Computed values

WN(0001) grown on GaP(111)B / r2SCAN+rVV10 / closest atomic contact across the interface: 2.39 Å / interface dipole potential step ΔV: 0.18 eV
V$_{3}$Si/AlGaSb$_{2}$(001) interface / r²SCAN / interfacial energy: 1.39 J m⁻²